Simulation summary

With PET-MAD-S 1.6 (machine-learned potential), we obtain for orthorhombic Cs2NF (100) (space group Imm2) (5.6 Å slab) a surface formation energy of -1.21 J/m².

With GGA-PBEsol, we obtain for orthorhombic AlNbO4 (100) (space group Cmmm) (9.5 Å slab) (remark: doubtful: it includes the strain energy of another functional's geometry) a surface formation energy of 2.37 J/m².

With GGA-PBEsol, we obtain for β′-TiNi2Al (110) (6.3 Å slab) (remark: doubtful: it includes the strain energy of another functional's geometry) a surface formation energy of 2.03 J/m².

Calculations on the (100) surface of Li2GeO3 (space group Cmc21) (4.8 Å film) with PBE+D3(BJ) (remark: doubtful: it includes the strain energy of another functional's geometry) yield a surface formation energy of 0.94 J/m².

With GGA-PBEsol, we obtain for the (10-10) surface of TiS (space group P63/mmc) (8.5 Å film) (remark: doubtful: it includes the strain energy of another functional's geometry) a surface formation energy of 1.39 J/m².

Calculations on monoclinic TiTaSiGe (010) (space group Cm) (5.4 Å slab) with PET-OMat-S (machine-learned potential) yield a surface formation energy of 1.59 J/m².

With GGA-PBEsol, we obtain for trigonal Hg2SSe (11-20) (space group P3m1) (6.4 Å slab) a surface formation energy of 0.19 J/m².

Calculations on the (11-20) surface of gamma-MoC (space group P-6m2) (8.7 Å film) with LDA (remark: doubtful: it includes the strain energy of another functional's geometry) yield a surface formation energy of 3.83 J/m².

Calculations on orthorhombic PdNiGe2 (010) (space group Pmc21) (12.0 Å slab) with MACE-MPA-0 (machine-learned potential) yield a surface formation energy of 1.31 J/m².

Calculations on hexagonal PtAu (11-20) (space group P-6m2) (4.2 Å slab) with GGA-PBE (remark: doubtful: it includes the strain energy of another functional's geometry) yield a surface formation energy of 1.41 J/m².

Calculations on trigonal InGa2SbAs2 (11-20) (space group P3m1) (8.4 Å slab) with SevenNet-0 (machine-learned potential) yield a surface formation energy of 0.39 J/m².

Calculations on orthorhombic Fe2Co (100) (space group Fmmm) (5.6 Å slab) with SevenNet-0 (machine-learned potential) yield a surface formation energy of 2.08 J/m².

Calculations on orthorhombic TiVO4 (100) (space group Cmmm) (9.8 Å slab) with AM05 (remark: doubtful: it includes the strain energy of another functional's geometry) yield a surface formation energy of 0.72 J/m².

Calculations on monoclinic SnSi2CGe2 (010) (space group Cm) (5.5 Å slab) with r2SCAN+D3(BJ) (remark: doubtful: it includes the strain energy of another functional's geometry) yield a surface formation energy of 1.13 J/m².

With GGA-PBEsol, we obtain for trigonal InAlNSb (11-20) (space group P3m1) (7.8 Å slab) a surface formation energy of 0.23 J/m².

Calculations on monoclinic Hf2V2CN3 (010) (space group C2/m) (7.7 Å slab) with GGA-PBEsol yield a surface formation energy of 2.84 J/m².

Calculations on tetragonal ZrCuSiAs (100) (space group P4/nmm) (3.6 Å slab) with GGA-PBE (remark: doubtful: it includes the strain energy of another functional's geometry) yield a surface formation energy of 1.41 J/m².

Calculations on the (11-20) surface of AlInN2 (space group R-3m) (4.6 Å film) with GGA-PBE yield a surface formation energy of 1.86 J/m².

Calculations on the (11-20) surface of ilmenite-type MgGeO3 (space group R-3) (9.8 Å film) with GGA-PBE (remark: doubtful: it includes the strain energy of another functional's geometry) yield a surface formation energy of 1.27 J/m².

Calculations on tetragonal ZrVSi (100) (space group P4/nmm) (9.2 Å slab) with GGA-PBE yield a surface formation energy of 2.48 J/m².

With vdW-DF, we obtain for hexagonal NiCo2SiGe (11-20) (space group P-6m2) (5.7 Å slab) (remark: doubtful: it includes the strain energy of another functional's geometry) a surface formation energy of 1.58 J/m².

With LDA, we obtain for cubic Ru2FePb (110) (space group Fm-3m) (11.0 Å slab) (remark: doubtful: it includes the strain energy of another functional's geometry) a surface formation energy of 1.73 J/m².

With GGA-PBE, we obtain for rhombohedral Al4P2AsSb (11-20) (space group R3m) (6.1 Å slab) a surface formation energy of 0.69 J/m².

With MACE-MPA-0 (machine-learned potential), we obtain for wurtzite CuCl (11-20) (5.7 Å slab) a surface formation energy of -0.06 J/m².

Calculations on rhombohedral NiCu3 (11-20) (space group R-3m) (3.7 Å slab) with SevenNet-0 (machine-learned potential) yield a surface formation energy of 1.71 J/m².

With LDA, we obtain for bcc Fe (110) (space group Im-3m) (13.8 Å slab) (remark: doubtful: it includes the strain energy of another functional's geometry) a surface formation energy of 3.31 J/m². In experiments on Fe (Im-3m), the mean surface energy is 1.95 J/m² (in ultra high vacuum or helium).

Calculations on monoclinic CoAsP (100) (space group P21) (10.4 Å slab) with PET-OMat-S (machine-learned potential) yield a surface formation energy of 0.85 J/m².

Calculations on trigonal CdHgS2 (11-20) (space group P3m1) (8.3 Å slab) with GGA-PBE yield a surface formation energy of 0.23 J/m².

Calculations on the (010) surface of HfZrO4 (space group Pmmn) (5.4 Å film) with LDA (remark: doubtful: it includes the strain energy of another functional's geometry) yield a surface formation energy of 2.26 J/m².

With LDA, we obtain for trigonal Zr3CN2 (10-10) (space group P-3m1) (8.5 Å slab) (remark: doubtful: it includes the strain energy of another functional's geometry) a surface formation energy of 3.15 J/m².

Calculations on ferroelectric orthorhombic ZrO2 (100) (13.1 Å slab) with optB88-vdW (remark: doubtful: it includes the strain energy of another functional's geometry) yield a surface formation energy of 1.64 J/m². In the lab, ZrO2 (monoclinic, P21/c) shows a mean surface energy of 3.4 J/m² (surface enthalpy, anhydrous surface, averaged over facets, calorimetry on nanoparticles).

With GGA-PBE, we obtain for monoclinic HfSnO4 (010) (space group P21/m) (5.2 Å slab) (remark: doubtful: it includes the strain energy of another functional's geometry) a surface formation energy of 1.50 J/m².